* hydroxylated (101) face of α-cristobalite SiO2 with 4.9 OH nm⁻² present as single silanols, band of the C-C stretch of CH bonded to two C and Ru (mixed with the bend of CH bonded to two C and Ru; the higher in wavenumber of 2 such; 2 modes per cell) at the reacting site after the step O-H* + RuCpEt(CO)2 → O-Ru(C5H5)(CO)2* + C2H6, cell area 1.6 nm²: r²SCAN+rVV10 (remark: not checked against measurements; the product may have lower forms) surface-normal component of the infrared intensity per cell 0.5 km/mol